crystal & system & functional & average Born effective charge of Zn perpendicular to the c axis [e] & Z*33(Zn), mean, with axis 3 along c [e] & average Born effective charge of N perpendicular to the c axis [e] & Z*33(N), mean, with axis 3 along c [e] \\
\hline
wurtzite Al₀.₇₅Sc₀.₂₅N co-doped with Zn (4.17% of cation sites) and Hf (4.17% of cation sites) & stress-free, one quasi-random Al32Sc12Hf2Zn2N48 cell & r2SCAN+rVV10 & 1.82 & 1.87 & -2.73 & -2.91 \\